When Ho₂Te₃ in Fddd, No. 70 is calculated with r²SCAN+rVV10 shifted to the HSE06 gap, the refractive index n (λ → ∞) is 2.92, the ion-clamped dielectric constant is 8.55, the 589 nm refractive index is 3.72, the optical anisotropy Δn in the long-wavelength limit is 0.010, the birefringence Δn at 589 nm is 0.092 and the photon energy hν at the 1 per micron onset of direct absorption is 2.02 eV.